Task: estimate the PBEsol result for the (101) surface of CrIr [P4/mmm] (10.7 Å slab) (remark: doubtful).
Answer: γ_surf 2.82 J m-2

Task: estimate the r2SCAN+rVV10 result for the (110) surface of Ti5CN4 [I4/mmm] (8.4 Å film).
Answer: γ_surf 1.83 J m-2

Task: estimate the HSE06 result for the (110) surface of Y₄AgAl₃ [P4/mmm] (12.6 Å slab) (remark: doubtful: it includes the strain energy of another functional's geometry).
Answer: γ_surf 1.15 J m-2

Task: estimate the PET-OMat-S (machine-learned potential) result for the (112̄0) surface of PbTe [P6₃/mmc] (13.5 Å slab).
Answer: γ_surf 0.23 J m-2

Q: What does LDA give for the (100) surface of Sc₂MnRh₃ [Cmmm] (8.7 Å slab) (remark: doubtful: it includes the strain energy of another functional's geometry)?
A: The γ_surf is 2.26 J m-2.

Task: estimate the PBEsol result for the (110) surface of Au₈Ag [I4/mmm] (18.3 Å slab).
Answer: γ_surf 1.14 J m-2

Task: estimate the r2SCAN result for the (100) surface of HfPdNi [I4mm] (8.2 Å slab).
Answer: γ_surf 2.24 J m-2

Q: What does SOGGA give for the (0001) surface of Co3Ga2Al2 [R-3m] (6.4 Å film)?
A: The γ_surf is 1.70 J m-2.

Task: estimate the BEEF-vdW result for the (100) surface of TiRuAgAl [I-4m2] (7.5 Å film) (remark: doubtful: it includes the strain energy of another functional's geometry).
Answer: γ_surf 1.48 J m-2

Task: estimate the PBEsol result for the (010) surface of FrAsH [C2/m] (5.7 Å slab).
Answer: γ_surf 0.25 J m-2

Q: What does PBEsol give for the (110) surface of BaZnP [C2/m] (11.7 Å film)?
A: The γ_surf is 0.79 J m-2.

Task: estimate the r2SCAN result for the (101̄0) surface of Ti₆GeSi₂ [P6̄2m] (11.9 Å slab).
Answer: γ_surf 2.48 J m-2